First-principles data

| compound | space group | case | method | remark | aluminum-27 A-tensor principal value closest to zero [MHz] | intermediate-magnitude principal value of the ²⁷Al hyperfine tensor [MHz] | largest-magnitude principal component of A(²⁷Al) [MHz] |
|---|---|---|---|---|---|---|---|
| wurtzite AlN | P63mc | Au on Al's site, charge 0, spin 1, about C1 symmetry, nucleus: Al with 4 N at 1.88 to 1.90 Å, 3.12 Å from the atom with the most spin | HSE | the isotropic part lacks core polarization | -6.42 | -7.00 | -7.53 |